{"compound": "monoclinic Y2AlTeSeBr3Cl2", "space_group": "C2/c", "method": "r2SCAN with the gap of HSE06, with independent particles", "thin-film extinction coefficient (k) at λ = 193 nm": 1.16, "refractive index n of the film at 193 nm": 2.18}
{"compound": "Mg3IrPt2Bi3", "space_group": "P3m1", "method": "r2SCAN+rVV10, with independent particles", "thin-film extinction coefficient (k) at λ = 193 nm": 1.98, "refractive index n of the film at 193 nm": 1.88, "film thickness required to reach an optical density of 3 at 193 nm [nm]": 54}
{"compound": "orthorhombic CaYZn4", "space_group": "Immm", "method": "r2SCAN, with independent particles", "thin-film extinction coefficient (k) at λ = 193 nm": 1.80, "refractive index n of the film at 193 nm": 1.05}
{"compound": "orthorhombic CsCaInS3", "space_group": "Pnma", "method": "r2SCAN with the gap of HSE06, with independent particles", "thin-film extinction coefficient (k) at λ = 193 nm": 1.32, "refractive index n of the film at 193 nm": 2.35}
{"compound": "CaHf3C2N2", "space_group": "R-3m", "method": "r2SCAN, with independent particles", "thin-film extinction coefficient (k) at λ = 193 nm": 1.40, "refractive index n of the film at 193 nm": 2.39}
{"compound": "IrPtSb3", "space_group": "R-3", "method": "r2SCAN, with independent particles", "thin-film extinction coefficient (k) at λ = 193 nm": 2.03, "refractive index n of the film at 193 nm": 1.45, "film thickness required to reach an optical density of 3 at 193 nm [nm]": 54}
{"compound": "MnNiSn", "space_group": "F-43m", "method": "r2SCAN, with independent particles", "thin-film extinction coefficient (k) at λ = 193 nm": 1.94, "refractive index n of the film at 193 nm": 1.21, "film thickness required to reach an optical density of 3 at 193 nm [nm]": 57}
{"compound": "tetragonal MnB (manganese monoboride)", "space_group": "I41/amd", "method": "r2SCAN, with independent particles", "thin-film extinction coefficient (k) at λ = 193 nm": 1.88, "refractive index n of the film at 193 nm": 1.89, "film thickness required to reach an optical density of 3 at 193 nm [nm]": 57}
{"compound": "Li5Sc2TaSb16O32", "space_group": "C222", "method": "r2SCAN+rVV10 with the gap of HSE06, with independent particles", "thin-film extinction coefficient (k) at λ = 193 nm": 1.18, "refractive index n of the film at 193 nm": 2.16}
{"compound": "cubic CaC2 (calcium dicarbide)", "space_group": "Pa-3", "method": "r2SCAN with the gap of HSE06, with independent particles", "thin-film extinction coefficient (k) at λ = 193 nm": 1.22, "refractive index n of the film at 193 nm": 2.56}
{"compound": "K2PdPt3S6", "space_group": "R-3m", "method": "r2SCAN with the gap of HSE06, with independent particles", "thin-film extinction coefficient (k) at λ = 193 nm": 1.10, "refractive index n of the film at 193 nm": 2.02}
{"compound": "monoclinic LiCu3Ti2O6", "space_group": "C2/m", "method": "r2SCAN+U with the gap of HSE06, with independent particles", "thin-film extinction coefficient (k) at λ = 193 nm": 1.33, "refractive index n of the film at 193 nm": 2.00}
{"compound": "rhombohedral CoRuSi2", "space_group": "R3", "method": "r2SCAN, with independent particles", "thin-film extinction coefficient (k) at λ = 193 nm": 2.37, "refractive index n of the film at 193 nm": 2.79}
{"compound": "monoclinic Sc4Ga4Ti8TaNb3Sb4O48", "space_group": "Cm", "method": "r2SCAN with the gap of HSE06, with independent particles", "thin-film extinction coefficient (k) at λ = 193 nm": 1.14, "refractive index n of the film at 193 nm": 2.21}
{"compound": "hexagonal Ta3WN4", "space_group": "P-6m2", "method": "r2SCAN, with independent particles", "thin-film extinction coefficient (k) at λ = 193 nm": 1.87, "refractive index n of the film at 193 nm": 2.72, "film thickness required to reach an optical density of 3 at 193 nm [nm]": 54}
{"compound": "orthorhombic CuCrO4 (cupric chromate)", "space_group": "Cmcm", "method": "r2SCAN+U with the gap of HSE06, with independent particles", "thin-film extinction coefficient (k) at λ = 193 nm": 1.37, "refractive index n of the film at 193 nm": 2.18}
{"compound": "Ta2B2As", "space_group": "R-3m", "method": "r2SCAN, with independent particles", "thin-film extinction coefficient (k) at λ = 193 nm": 2.57, "refractive index n of the film at 193 nm": 2.28}
{"compound": "SrIn2As2", "space_group": "P63/mmc", "method": "r2SCAN+rVV10 with the gap of HSE06, with independent particles", "thin-film extinction coefficient (k) at λ = 193 nm": 2.28, "refractive index n of the film at 193 nm": 1.04}
{"compound": "tetragonal AgCu2TaSe4", "space_group": "P-42m", "method": "r2SCAN+rVV10 with the gap of HSE06, with independent particles", "thin-film extinction coefficient (k) at λ = 193 nm": 1.05, "refractive index n of the film at 193 nm": 2.25}
{"compound": "tetragonal Ti2ReB2", "space_group": "P4/mbm", "method": "r2SCAN, with independent particles", "thin-film extinction coefficient (k) at λ = 193 nm": 2.26, "refractive index n of the film at 193 nm": 1.89, "film thickness required to reach an optical density of 3 at 193 nm [nm]": 47}
{"compound": "hexagonal Hf2IrAl3", "space_group": "P63/mmc", "method": "r2SCAN, with independent particles", "thin-film extinction coefficient (k) at λ = 193 nm": 2.16, "refractive index n of the film at 193 nm": 2.07, "film thickness required to reach an optical density of 3 at 193 nm [nm]": 49}
{"compound": "monoclinic Ag2Cu4Ta2TeSe7", "space_group": "Cm", "method": "r2SCAN+rVV10 with the gap of HSE06, with independent particles", "thin-film extinction coefficient (k) at λ = 193 nm": 1.27, "refractive index n of the film at 193 nm": 2.28}
{"compound": "rhombohedral La2AsI2", "space_group": "R-3m", "method": "r2SCAN, with independent particles", "thin-film extinction coefficient (k) at λ = 193 nm": 1.84, "refractive index n of the film at 193 nm": 2.28}
{"compound": "monoclinic SrGeN2", "space_group": "P21/c", "method": "r2SCAN with the gap of HSE06, with independent particles", "thin-film extinction coefficient (k) at λ = 193 nm": 1.15, "refractive index n of the film at 193 nm": 2.72}